ordered In0.25Ga0.75As0.25Sb0.75 (R3m) was studied in PBEsol, where its N(E) within ~0.4 eV of E_F equals 0.075 states/eV per atom.